First-principles data

planar-constrained hexagonal h-GaN with 8.33% of the cations replaced by Sc, epitaxially strained to the (0001) plane of the wurtzite phase at +3% biaxial strain, single Ga44Sc4N48 SQS by r2SCAN (remark: not checked against measurements) -> energy referenced to the wurtzite film 372.7 meV per formula unit
planar-constrained hexagonal h-ZnO with 50% of the cations replaced by Mg, epitaxially strained to the (0001) plane of the wurtzite phase at -3% biaxial strain, single Zn24Mg24O48 SQS by LDA (remark: not checked against measurements) -> energy referenced to the wurtzite film 368.8 meV per formula unit
layered hexagonal (held flat) GaN with Sc on 16.7% of the cation sites, clamped to the wurtzite phase's (0001) plane at +3% biaxial strain, one quasi-random Ga40Sc8N48 cell by LDA (remark: not checked against measurements) -> energy referenced to the wurtzite film 290.2 meV per formula unit
planar-constrained hexagonal h-Al0.75Sc0.25N with 16.7% of the cations replaced by La, epitaxially strained to the (0001) plane of the wurtzite phase at -2% biaxial strain, single Al28Sc12La8N48 SQS by PBEsol (remark: not checked against measurements) -> energy referenced to the wurtzite film 359.3 meV per formula unit
layered hexagonal (held flat) AlN with Mg on 25% of the cation sites and Ta on 12.5% of the cation sites, clamped to the wurtzite phase's (0001) plane at +2% biaxial strain, one quasi-random Al30Mg12Ta6N48 cell by r2SCAN (remark: not checked against measurements) -> energy referenced to the wurtzite film 113.2 meV per formula unit
planar-constrained hexagonal h-AlN with 16.7% of the cations replaced by Y, epitaxially strained to the (0001) plane of the wurtzite phase at +2% biaxial strain, single Al40Y8N48 SQS by LDA (remark: not checked against measurements) -> energy referenced to the wurtzite film 238.9 meV per formula unit
layered hexagonal (held flat) GaN with In on 33.3% of the cation sites, clamped to the wurtzite phase's (0001) plane at -1% biaxial strain, one quasi-random Ga32In16N48 cell by r2SCAN+rVV10 (remark: not checked against measurements) -> energy referenced to the wurtzite film 568.5 meV per formula unit
layered hexagonal (held flat) AlN with In on 8.33% of the cation sites, clamped to the wurtzite phase's (0001) plane at -2% biaxial strain, one quasi-random Al44In4N48 cell by LDA (remark: not checked against measurements) -> energy referenced to the wurtzite film 622.9 meV per formula unit
(Ca, Si) co-doped layered hexagonal AlN with 8.33% Ca and 8.33% Si on the cation sites, layers held flat, epitaxially strained to the (0001) plane of the wurtzite phase at +3% biaxial strain, single Al40Ca4Si4N48 SQS by r2SCAN (remark: not checked against measurements) -> energy referenced to the wurtzite film 262.5 meV per formula unit
planar-constrained hexagonal h-Al0.67Sc0.33N with 16.7% of the cations replaced by Ga, epitaxially strained to the (0001) plane of the wurtzite phase at 0% biaxial strain, single Al24Sc16Ga8N48 SQS by r2SCAN (remark: not checked against measurements) -> energy referenced to the wurtzite film 276.8 meV per formula unit
planar-constrained hexagonal h-AlN with 8.33% of the cations replaced by Gd, epitaxially strained to the (0001) plane of the wurtzite phase at +1% biaxial strain, single Al44Gd4N48 SQS by LDA (remark: not checked against measurements) -> energy referenced to the wurtzite film 320.2 meV per formula unit
planar-constrained hexagonal h-GaN with 8.33% of the cations replaced by La, epitaxially strained to the (0001) plane of the wurtzite phase at -2% biaxial strain, single Ga44La4N48 SQS by PBEsol (remark: not checked against measurements) -> energy referenced to the wurtzite film 521.8 meV per formula unit